Relaxed structures from a DFT study of these cases:
- a Si vacancy with added 4 H near the interface of pseudomorphic Si0.75Ge0.25 on Si(001)
- a Si vacancy near the interface of pseudomorphic Si0.75Ge0.25 on Si(001)

They can include metastable forms and reference structures, such as a clean host or a free molecule. Learned potentials proposed many of the starting structures, and made any amorphous part.

A periodic cell (Ge30H4Si209, charge +2), relaxed in r2SCAN:
243
Lattice="12.174 0 0 0 12.174 0 0 0 32.9198" pbc="T T T"
Si 7.907 0.6 0.68
Si 11.557 1.854 0.684
Si 3.033 3.033 0.705
Si 6.674 4.287 0.685
Ge 10.339 5.476 0.705
Si 1.824 6.682 0.7
Si 5.463 7.924 0.7
Ge 9.116 9.133 0.706
Ge 0.623 10.308 0.682
Si 4.264 11.563 0.707
Ge 0.001 0.028 2.076
Si 3.65 1.217 2.07
Ge 7.299 2.447 2.077
Si 10.96 3.64 2.095
Si 2.398 4.854 2.055
Si 6.095 6.112 2.052
Si 9.74 7.312 2.112
Si 1.218 8.48 2.095
Si 4.846 9.739 2.079
Si 8.459 10.98 2.076
Si 0.599 4.273 3.45
Ge 4.245 5.493 3.433
Si 7.908 6.708 3.431
Si 6.664 10.35 3.449
Si 1.859 0.604 3.451
Si 5.463 1.795 3.45
Si 9.16 3.032 3.461
Si 11.576 7.891 3.464
Si 3.032 9.127 3.451
Ge 10.299 11.566 3.479
Si 6.076 0.002 4.826
Ge 8.524 4.88 4.846
Si 12.17 6.079 4.847
Si 3.6 7.319 4.833
Si 7.285 8.521 4.784
Si 10.958 9.712 4.811
Si 2.449 10.966 4.806
Si 9.716 1.25 4.872
Ge 1.205 2.432 4.851
Ge 4.86 3.626 4.869
Si 7.887 0.646 6.194
Si 11.539 1.816 6.246
Si 6.704 4.247 6.25
Si 10.38 5.461 6.239
Si 1.817 6.679 6.217
Ge 5.475 7.879 6.193
Ge 9.133 9.078 6.191
Ge 0.606 10.365 6.204
Si 4.249 11.598 6.176
Si 3.024 3.042 6.27
Si 12.164 0.025 7.63
Si 3.636 1.205 7.591
Si 7.297 2.436 7.606
Si 10.966 3.643 7.613
Si 2.42 4.875 7.615
Si 6.071 6.052 7.612
Si 9.713 7.249 7.609
Si 1.185 8.504 7.564
Ge 4.868 9.784 7.587
Ge 8.54 10.995 7.583
Si 5.459 1.822 8.94
Si 1.826 0.622 8.979
Si 9.146 3.01 8.959
Si 0.609 4.26 8.993
Si 4.259 5.437 8.974
Si 7.899 6.641 8.96
Ge 11.55 7.906 8.996
Ge 2.985 9.145 8.975
Si 6.722 10.371 8.958
Si 10.375 11.566 9.013
Si 4.837 3.604 10.332
Si 8.512 4.821 10.306
Ge 7.33 8.538 10.324
Ge 6.105 0.021 10.366
Si 9.723 1.204 10.36
Si 1.24 2.449 10.354
Si 0.016 6.072 10.384
Ge 3.624 7.276 10.374
Si 10.946 9.756 10.406
Si 2.369 10.987 10.369
Si 6.728 4.092 11.617
Ge 11.583 1.786 11.741
Ge 10.314 5.491 11.733
Si 5.455 8.028 11.666
Si 7.954 0.59 11.782
Si 3.034 3.055 11.753
Si 1.802 6.674 11.79
Si 9.138 9.143 11.775
Si 0.606 10.338 11.765
Ge 4.211 11.598 11.762
H 6.35 5.239 12.455
H 5.883 6.896 12.491
Si 3.59 1.254 13.148
Si 7.313 2.405 13.124
Si 2.388 4.852 13.149
Si 9.726 7.336 13.143
Si 1.246 8.531 13.128
Ge 10.923 3.642 13.176
Ge 4.868 9.749 13.187
Si 8.53 10.95 13.155
Si -0.001 12.132 13.164
H 5.234 5.806 13.799
H 6.881 6.349 13.864
Si 1.82 0.569 14.522
Ge 5.461 1.823 14.526
Si 9.072 3.061 14.539
Si 0.607 4.239 14.523
Ge 11.575 7.947 14.513
Si 10.352 11.548 14.523
Si 4.097 5.426 14.647
Si 3.024 9.104 14.555
Si 6.736 10.353 14.556
Si 8.048 6.751 14.66
Ge 9.706 1.217 15.914
Ge 1.214 2.413 15.925
Ge 0.008 6.068 15.937
Si 10.943 9.77 15.933
Si 2.426 10.941 15.907
Si 6.075 12.152 15.926
Si 4.845 3.648 15.961
Si 8.535 4.867 15.955
Si 3.619 7.311 15.953
Si 7.327 8.559 15.958
Si 7.875 0.593 17.311
Si 11.55 1.82 17.322
Si 3.059 3.025 17.33
Si 6.689 4.272 17.29
Si 10.342 5.45 17.328
Si 1.836 6.706 17.34
Si 5.481 7.912 17.279
Si 9.141 9.154 17.317
Si 0.606 10.354 17.285
Si 4.249 11.548 17.279
Si 4.86 9.733 18.649
Si 3.647 1.194 18.666
Si 7.287 2.441 18.653
Si 10.953 3.643 18.686
Si 2.433 4.864 18.673
Si 6.079 6.095 18.654
Si 9.734 7.306 18.658
Si 1.199 8.536 18.668
Si 8.514 10.966 18.68
Si 12.165 12.169 18.663
Si 1.821 0.599 20.024
Si 5.475 1.82 20.021
Si 9.118 3.036 20.024
Si 0.612 4.255 20.032
Si 4.264 5.477 20.023
Si 7.908 6.698 20.015
Si 11.556 7.914 20.024
Si 3.039 9.131 20.017
Si 6.685 10.342 20.02
Si 10.345 11.568 20.03
Si 9.73 1.219 21.387
Si 1.214 2.43 21.385
Si 4.863 3.65 21.379
Si 8.511 4.871 21.375
Si 12.167 6.089 21.381
Si 3.643 7.306 21.377
Si 7.292 8.521 21.38
Si 10.943 9.74 21.385
Si 2.427 10.953 21.384
Si 6.081 12.172 21.38
Si 7.909 0.603 22.741
Si 11.562 1.827 22.741
Si 3.042 3.042 22.74
Si 6.692 4.258 22.738
Si 10.342 5.477 22.735
Si 1.822 6.696 22.738
Si 5.471 7.911 22.738
Si 9.121 9.129 22.741
Si 0.602 10.345 22.74
Si 4.257 11.566 22.739
Si 12.164 0.001 24.098
Si 3.645 1.219 24.098
Si 7.297 2.434 24.096
Si 10.948 3.655 24.097
Si 2.425 4.871 24.096
Si 6.077 6.087 24.095
Si 9.729 7.304 24.096
Si 1.207 8.522 24.099
Si 4.861 9.74 24.096
Si 8.512 10.956 24.102
Si 1.82 0.611 25.455
Si 5.475 1.825 25.455
Si 9.126 3.041 25.455
Si 0.604 4.264 25.456
Si 4.256 5.478 25.454
Si 7.908 6.692 25.454
Si 11.558 7.912 25.456
Si 3.038 9.132 25.453
Si 6.689 10.346 25.457
Si 10.343 11.565 25.458
Si 6.075 0.001 26.814
Si 9.73 1.22 26.817
Si 1.208 2.44 26.814
Si 4.86 3.653 26.811
Si 8.51 4.868 26.814
Si 12.163 6.09 26.816
Si 3.642 7.307 26.809
Si 7.296 8.521 26.812
Si 10.947 9.741 26.815
Si 2.426 10.961 26.812
Si 7.904 0.609 28.172
Si 11.561 1.83 28.174
Si 3.04 3.046 28.171
Si 6.687 4.258 28.172
Si 10.339 5.475 28.172
Si 1.822 6.699 28.17
Si 5.473 7.91 28.166
Si 9.124 9.132 28.172
Si 0.605 10.35 28.17
Si 4.253 11.567 28.173
Si 12.169 0.005 29.529
Si 3.642 1.224 29.533
Si 7.288 2.434 29.534
Si 10.945 3.655 29.538
Si 2.427 4.876 29.527
Si 6.069 6.086 29.527
Si 9.723 7.304 29.526
Si 1.212 8.528 29.528
Si 4.862 9.738 29.523
Si 8.511 10.961 29.531
Si 1.822 0.611 30.892
Si 5.468 1.828 30.899
Si 9.118 3.04 30.891
Si 0.61 4.264 30.888
Si 4.251 5.48 30.895
Si 7.897 6.697 30.882
Si 11.559 7.909 30.875
Si 3.048 9.125 30.886
Si 6.686 10.35 30.886
Si 10.345 11.574 30.883
Si 8.484 4.87 32.235
Si 0.008 6.1 32.239
Si 7.264 8.518 32.238
Si 10.942 9.739 32.217
Si 2.462 10.963 32.236
Si 6.075 0 32.254
Si 9.731 1.221 32.255
Si 1.21 2.442 32.251
Si 4.847 3.657 32.26
Si 3.64 7.306 32.261

A periodic cell (Ge30H4Si209), relaxed in HSE06:
243
Lattice="12.174 0 0 0 12.174 0 0 0 32.9198" pbc="T T T"
Si 7.913 0.6 0.677
Si 11.563 1.856 0.682
Si 3.037 3.031 0.702
Si 6.678 4.289 0.681
Ge 10.343 5.477 0.705
Si 1.829 6.682 0.699
Si 5.469 7.926 0.699
Ge 9.12 9.135 0.706
Ge 0.63 10.307 0.681
Si 4.271 11.564 0.706
Si 6.106 6.11 2.046
Ge 0.013 0.026 2.075
Si 3.661 1.214 2.067
Ge 7.31 2.445 2.073
Si 10.971 3.635 2.093
Si 2.406 4.849 2.051
Si 9.751 7.31 2.112
Si 1.23 8.475 2.096
Si 4.855 9.737 2.078
Si 8.468 10.98 2.076
Si 5.468 1.796 3.45
Si 0.603 4.275 3.448
Ge 4.249 5.496 3.429
Si 7.911 6.711 3.428
Si 6.668 10.353 3.449
Si 1.868 0.608 3.451
Si 9.167 3.034 3.463
Si 11.582 7.893 3.465
Si 3.037 9.13 3.452
Ge 10.303 11.571 3.482
Si 6.087 0.002 4.825
Ge 8.535 4.88 4.844
Si 0.005 6.077 4.845
Si 3.608 7.318 4.831
Si 7.294 8.517 4.779
Si 10.969 9.71 4.811
Si 2.463 10.968 4.804
Si 9.725 1.252 4.876
Ge 1.216 2.432 4.852
Ge 4.87 3.624 4.868
Si 7.891 0.652 6.197
Si 10.387 5.464 6.242
Si 1.82 6.681 6.215
Ge 5.478 7.884 6.194
Ge 9.135 9.079 6.19
Ge 0.612 10.372 6.204
Si 4.256 11.606 6.176
Si 11.544 1.821 6.252
Si 3.03 3.048 6.276
Si 6.709 4.251 6.253
Si 0 0.029 7.635
Si 3.647 1.208 7.593
Si 7.306 2.437 7.606
Si 10.977 3.644 7.614
Si 2.429 4.877 7.616
Si 6.08 6.05 7.612
Si 9.721 7.246 7.609
Si 1.193 8.502 7.56
Ge 4.879 9.787 7.587
Ge 8.551 10.994 7.583
Si 5.465 1.829 8.943
Si 1.833 0.632 8.982
Si 9.152 3.013 8.96
Si 0.616 4.267 8.996
Si 4.263 5.444 8.976
Si 7.902 6.644 8.96
Ge 11.552 7.913 8.998
Ge 2.983 9.153 8.973
Si 6.726 10.38 8.963
Si 10.379 11.573 9.016
Si 4.844 3.607 10.333
Si 8.52 4.821 10.303
Ge 7.339 8.538 10.326
Ge 6.118 0.027 10.371
Si 9.734 1.207 10.361
Si 1.253 2.454 10.355
Si 0.025 6.075 10.384
Ge 3.63 7.279 10.372
Si 10.955 9.761 10.409
Si 2.374 10.991 10.369
Si 6.735 4.096 11.618
Ge 11.589 1.792 11.743
Ge 10.317 5.498 11.735
Si 5.457 8.033 11.67
Si 7.962 0.6 11.788
Si 3.039 3.065 11.758
Si 1.805 6.68 11.795
Si 9.142 9.153 11.777
Si 0.609 10.346 11.768
Ge 4.211 11.607 11.763
H 6.363 5.245 12.458
H 5.875 6.897 12.498
Si 7.325 2.411 13.129
Si 9.734 7.343 13.143
Si 1.254 8.536 13.127
Si 3.596 1.259 13.151
Ge 10.933 3.645 13.179
Si 2.395 4.856 13.153
Ge 4.875 9.756 13.191
Si 8.54 10.955 13.157
Si 0.009 12.132 13.167
H 5.24 5.811 13.81
H 6.894 6.347 13.862
Si 1.823 0.574 14.525
Ge 5.464 1.832 14.531
Si 9.076 3.072 14.545
Si 0.612 4.246 14.53
Ge 11.579 7.957 14.517
Si 10.355 11.555 14.525
Si 3.026 9.11 14.56
Si 6.741 10.363 14.56
Si 4.099 5.432 14.656
Si 8.056 6.758 14.663
Ge 9.713 1.222 15.918
Ge 1.224 2.415 15.931
Ge 0.017 6.074 15.942
Si 10.948 9.776 15.936
Si 2.432 10.944 15.91
Si 6.083 12.155 15.931
Si 4.853 3.653 15.969
Si 8.543 4.874 15.96
Si 3.623 7.315 15.959
Si 7.332 8.563 15.959
Si 7.875 0.6 17.317
Si 11.552 1.828 17.328
Si 3.063 3.032 17.337
Si 6.694 4.28 17.296
Si 10.345 5.457 17.336
Si 1.84 6.714 17.349
Si 5.484 7.919 17.282
Si 9.143 9.159 17.32
Si 0.608 10.362 17.289
Si 4.251 11.553 17.281
Si 12.172 -0.001 18.668
Si 3.655 1.196 18.67
Si 7.295 2.445 18.657
Si 10.961 3.647 18.692
Si 2.442 4.868 18.679
Si 6.086 6.1 18.659
Si 9.739 7.311 18.662
Si 1.205 8.542 18.673
Si 4.865 9.736 18.651
Si 8.519 10.968 18.682
Si 1.825 0.604 20.027
Si 5.478 1.825 20.023
Si 9.121 3.042 20.027
Si 0.616 4.261 20.037
Si 4.267 5.483 20.028
Si 7.911 6.705 20.02
Si 11.559 7.92 20.028
Si 3.042 9.137 20.021
Si 6.687 10.346 20.022
Si 10.347 11.572 20.032
Si 6.087 0 21.382
Si 9.737 1.222 21.389
Si 1.222 2.433 21.387
Si 4.871 3.653 21.382
Si 8.518 4.874 21.378
Si 0 6.092 21.384
Si 3.65 7.309 21.381
Si 7.299 8.524 21.383
Si 10.949 9.742 21.388
Si 2.434 10.957 21.387
Si 7.912 0.606 22.743
Si 11.565 1.83 22.743
Si 3.046 3.046 22.742
Si 6.696 4.262 22.74
Si 10.345 5.481 22.737
Si 1.825 6.7 22.741
Si 5.474 7.915 22.741
Si 9.124 9.133 22.744
Si 0.605 10.349 22.742
Si 4.26 11.57 22.741
Si 12.172 0.002 24.099
Si 3.652 1.22 24.1
Si 7.304 2.434 24.097
Si 10.955 3.656 24.099
Si 2.433 4.873 24.097
Si 6.084 6.088 24.097
Si 9.736 7.305 24.098
Si 1.215 8.524 24.101
Si 4.868 9.742 24.098
Si 8.519 10.958 24.104
Si 1.824 0.613 25.456
Si 5.478 1.827 25.456
Si 9.13 3.043 25.456
Si 0.607 4.266 25.456
Si 4.259 5.479 25.454
Si 7.912 6.694 25.455
Si 11.562 7.914 25.457
Si 3.042 9.135 25.455
Si 6.692 10.348 25.458
Si 10.347 11.567 25.459
Si 6.084 0.001 26.815
Si 9.738 1.22 26.818
Si 1.216 2.44 26.814
Si 4.868 3.653 26.811
Si 8.518 4.867 26.814
Si 12.171 6.089 26.816
Si 3.65 7.307 26.809
Si 7.305 8.521 26.812
Si 10.956 9.74 26.815
Si 2.434 10.961 26.812
Si 7.908 0.609 28.172
Si 11.566 1.831 28.175
Si 3.044 3.047 28.171
Si 6.691 4.258 28.172
Si 10.343 5.475 28.171
Si 1.826 6.7 28.169
Si 5.477 7.91 28.165
Si 9.129 9.133 28.172
Si 0.61 10.35 28.169
Si 4.257 11.568 28.173
Si 0.004 0.003 29.527
Si 3.651 1.223 29.532
Si 7.297 2.432 29.532
Si 10.954 3.654 29.537
Si 2.436 4.875 29.526
Si 6.077 6.084 29.526
Si 9.732 7.301 29.524
Si 1.221 8.526 29.527
Si 4.872 9.736 29.521
Si 8.52 10.96 29.531
Si 1.827 0.61 30.89
Si 5.473 1.828 30.898
Si 9.123 3.04 30.889
Si 0.615 4.265 30.886
Si 4.255 5.481 30.894
Si 7.901 6.697 30.879
Si 11.563 7.908 30.872
Si 3.054 9.125 30.885
Si 6.69 10.349 30.884
Si 10.351 11.574 30.881
Si 1.219 2.438 32.247
Si 8.493 4.867 32.231
Si 0.019 6.098 32.237
Si 7.273 8.515 32.236
Si 10.953 9.735 32.212
Si 2.475 10.961 32.233
Si 9.742 1.219 32.253
Si 4.855 3.655 32.258
Si 3.65 7.304 32.261
Si 6.086 12.171 32.251
